Calculated properties

- wolframite-type ScTaO4 (space group P2/c), Hf substituting for Ta, 1 in 4: r2SCAN meta-GGA total spin magnetic moment of the cell 1 μ_B, maximum spin magnetic moment on a single atom 0.157 μ_B
- UCaBa$_{2}$O$_{6}$ (space group P2$_{1}$/c), neutral antisite Ba on the U sublattice, 40-site supercell: PBEsol+U+D3(BJ)-ATM total spin magnetic moment of the cell 2.009 μ_B, maximum spin magnetic moment on a single atom 0.334 μ_B
- vacancy-ordered double perovskite rubidium hafnium chloride, Sc replacing Hf, 1-in-4 replacement: BLYP (remark: doubtful) total spin magnetic moment of the cell 0.403 μ_B, maximum spin magnetic moment on a single atom 0.048 μ_B
- InSc$_{3}$Y$_{2}$N$_{6}$ (space group Pm), neutral Y vacancy (site 1 of 2), 24-site supercell: LAK (remark: doubtful: the moment doesn't fit the electron count, so bands are partly filled on this k-mesh) total spin magnetic moment of the cell 2.871 μ_B, maximum spin magnetic moment on a single atom 0.386 μ_B
- La2ScInO6 (space group P21/c), Pb substituting for In, 1 in 4: DFT (PBEsol) total spin magnetic moment of the cell 0.972 μ_B, maximum spin magnetic moment on a single atom 0.142 μ_B
- Sc3Co2Ga (space group P4/mmm), neutral Sc vacancy (13-fold site), 24-atom cell: rev-vdW-DF2 (remark: doubtful) total spin magnetic moment of the cell 0.156 μ_B
- Al$_{3}$Ga$_{4}$N$_{3}$P$_{4}$ (space group Cm), S replacing N (next to 4 Al), 1-in-9 replacement: DFT (PBEsol) (remark: doubtful) total spin magnetic moment of the cell 0.145 μ_B, maximum spin magnetic moment on a single atom 0.009 μ_B
- VY$_{2}$PO$_{8}$ (space group I$\bar{4}$m2), N replacing O (next to 1 P), 1-in-24 replacement: DFT-LDA total spin magnetic moment of the cell 1 μ_B, maximum spin magnetic moment on a single atom 0.837 μ_B
- delafossite CuInO2 (space group R-3m), Bi substituting for Cu, 1 in 7: PBEsol+SOC total spin magnetic moment of the cell 0.008 μ_B, maximum spin magnetic moment on a single atom 0.001 μ_B
- AgCuAsO4 (space group I-4), neutral Li interstitial, 28-atom cell: DFT (PBEsol) (remark: doubtful: the moment doesn't fit the electron count, so bands are partly filled on this k-mesh) total spin magnetic moment of the cell 2.779 μ_B, maximum spin magnetic moment on a single atom 0.411 μ_B
- monoclinic wolframite scandium niobate, Ir replacing Nb, 1-in-4 replacement: DFT (PBEsol) total spin magnetic moment of the cell 2 μ_B, maximum spin magnetic moment on a single atom 0.866 μ_B
- Cs2OsCl5Br (space group I4mm), S substituting for Br, 1 in 4: HSE06 hybrid DFT total spin magnetic moment of the cell 9 μ_B, maximum spin magnetic moment on a single atom 1.798 μ_B
- triclinic CaGe$_{2}$O$_{5}$, W replacing Ca, 1-in-4 replacement: DFT-LDA (remark: doubtful: the moment doesn't fit the electron count, so bands are partly filled on this k-mesh) total spin magnetic moment of the cell 2.85 μ_B, maximum spin magnetic moment on a single atom 1.943 μ_B
- AlIn$_{4}$P$_{4}$Sb (space group Cm), neutral In vacancy (site 2 of 4), 30-site supercell: HSE06 hybrid DFT (remark: doubtful) total spin magnetic moment of the cell 1 μ_B
- wurtzite indium arsenide (space group P6$_{3}$mc), Se replacing In, 1-in-18 replacement: DFT-LDA (remark: doubtful) total spin magnetic moment of the cell 0.000 μ_B, maximum spin magnetic moment on a single atom 0.000 μ_B
- nickel tantalate (space group P4$_{2}$/mnm), Ca replacing Ta, 1-in-8 replacement: HISS total spin magnetic moment of the cell 5 μ_B, maximum spin magnetic moment on a single atom 1.599 μ_B
- B20 CoSi (space group P213), Cd substituting for Si, 1 in 16: AM05 (remark: doubtful) total spin magnetic moment of the cell 0.014 μ_B
- monoclinic europium(II) iodide, Te replacing I (4-fold site), 1-in-16 replacement: r2SCAN meta-GGA total spin magnetic moment of the cell 55 μ_B, maximum spin magnetic moment on a single atom 6.911 μ_B
- monoclinic hafnium oxide (space group P2$_{1}$/c), Mg replacing Hf, 1-in-8 replacement: DFT (PBEsol) total spin magnetic moment of the cell 2 μ_B, maximum spin magnetic moment on a single atom 0.433 μ_B
- ZrCoCu4 (space group F-43m), neutral Zr-on-Co antisite, 24-atom cell: mTASK (remark: doubtful) total spin magnetic moment of the cell 0.677 μ_B
- K2B2S7 (space group P-1), Ba substituting for K, 1 in 8: DFT (PBEsol) total spin magnetic moment of the cell 1 μ_B, maximum spin magnetic moment on a single atom 0.217 μ_B
- silicon (space group Ia$\bar{3}$), substitutional Mo atom, 1-in-64 replacement: DFT (PBEsol) (remark: doubtful: the moment doesn't fit the electron count, so bands are partly filled on this k-mesh) total spin magnetic moment of the cell 1.669 μ_B, maximum spin magnetic moment on a single atom 0.760 μ_B
- GaCo$_{2}$Ir (space group F$\bar{4}$3m), Mn replacing Co (next to 4 Co and 4 Ir), 1-in-16 replacement: optPBE-vdW (remark: doubtful) total spin magnetic moment of the cell 26.45 μ_B
- CrSb3S8 (space group R-3m), neutral F interstitial, 24-atom cell: DFT-LDA (remark: doubtful: the run may have ended in a false, metastable or unconverged electronic or spin state) total spin magnetic moment of the cell 0.000 μ_B, maximum spin magnetic moment on a single atom 0.000 μ_B
- hexagonal molybdenum ditelluride, Al replacing Mo, 1-in-8 replacement: rVV10 (remark: doubtful) total spin magnetic moment of the cell 1 μ_B
- Fe$_{3}$H$_{4}$O$_{2}$F$_{8}$ (space group C2/m), neutral O vacancy, 34-site supercell: HISS (remark: not the ground state) total spin magnetic moment of the cell 28 μ_B, maximum spin magnetic moment on a single atom 4.351 μ_B
- WCoMg$_{2}$O$_{6}$ (space group R3), neutral W vacancy, 40-site supercell: DFT (PBEsol) total spin magnetic moment of the cell 12 μ_B, maximum spin magnetic moment on a single atom 2.567 μ_B
- m-lanthanum niobate, Ru replacing Nb, 1-in-4 replacement: SOGGA11 total spin magnetic moment of the cell 0.999 μ_B, maximum spin magnetic moment on a single atom 0.605 μ_B
- CdAt$_{2}$ (space group R$\bar{3}$m), neutral Cd vacancy (site 1 of 2), 24-site supercell: HLE17 total spin magnetic moment of the cell 2.019 μ_B, maximum spin magnetic moment on a single atom 0.245 μ_B
- Bi$_{2}$STeCl$_{2}$ (space group P3m1), Sb replacing Te, 25% Sb-doped: r²SCAN+D3(BJ) (remark: doubtful: the moment doesn't fit the electron count, so bands are partly filled on this k-mesh) total spin magnetic moment of the cell 0.556 μ_B, maximum spin magnetic moment on a single atom 0.203 μ_B
- Ba4Hf3S10 (space group I4/mmm), Bi substituting for Hf (site 2 of 2), 1 in 6: mBEEF (remark: doubtful: the moment doesn't fit the electron count, so bands are partly filled on this k-mesh) total spin magnetic moment of the cell 0.782 μ_B, maximum spin magnetic moment on a single atom 0.062 μ_B
- Zn$_{4}$P$_{6}$N$_{12}$Se (space group I$\bar{4}$3m), neutral antisite Se on the P sublattice, 46-site supercell: LMBJ total spin magnetic moment of the cell 1 μ_B, maximum spin magnetic moment on a single atom 0.161 μ_B